Computed values

Sc2Ti5B8C3 (P-3m1), partner: Cu(001), face: (1 1 0)
functional: r²SCAN+rVV10
adhesion energy per unit area on Cu(001) calculated with r2SCAN+rVV10: 3.67 J/m²